According to r²SCAN, the (0001) surface of Al4NiRh2 [R-3m, #166] (thickness t = 20.0 Å) has a density of states within about 0.2 eV of the Fermi level of 0.313 states/eV per atom.
At the TM level, the point defect P_i (q = 0) in Al2GaInP4 [I-4, #82] (vs. pure elements, 32 atoms/cell) (remark: doubtful: it includes the strain energy of another functional's geometry) shows a formation energy of 2.98 eV.
At the HSEsol level, Rh8Y3Mg [Cm, #8] shows a density of states within about 0.4 eV of the Fermi level of 0.546 states/eV per atom.
According to r²SCAN, Sc2ZrPd [P4/mmm] has a formation energy of -0.46 eV per atom.
At the GGA-PBEsol level, a (101) film of RuCo4Al5 (about 11 Å thick ({510} on the underlying cubic axes)) shows a lattice constant a of 2.861 Å, a lattice constant b of 14.55 Å, a mean distance to the nearest neighbour of 2.429 Å and a height between the outermost atoms of 10.54 Å.
At the r²SCAN level, TiAg2MgSe4 [I-4, #82] shows a lowest optical phonon at the zone centre (negative if imaginary) of 27.01 cm⁻¹.
At the PET-MAD-S 1.6 (machine-learned potential) level, Ti4MgN5 [Immm, #71] shows a formation energy of -1.85 eV per atom.
At the HSE06 level, α-magnesium sesquicarbide shows a calculated widest gap near the Fermi level of 2.441 eV and a calculated gap between filled and empty levels of 2.441 eV.